{"compound": "AlScN2", "space_group": "R-3m", "method": "GGA-PBE", "calculated energy gap [eV]": 0.76}
{"compound": "Cu3Al", "space_group": "Pmmm", "method": "GGA-PBE", "calculated energy gap [eV]": 0.00}
{"compound": "Li2SiN2", "space_group": "I4/mmm", "method": "optB86b-vdW", "calculated energy gap [eV]": 0.78}
{"compound": "delafossite AlCuO2", "space_group": "R-3m", "system": "at 4 GPa", "method": "GLLB-SC", "calculated energy gap [eV]": 3.46}